According to GGA-PBEsol, PdAuAgBi [R-3m] (at 5 GPa) has an electronic DOS in a window of about ±0.2 eV centered on the Fermi energy of 0.273 states/eV per atom.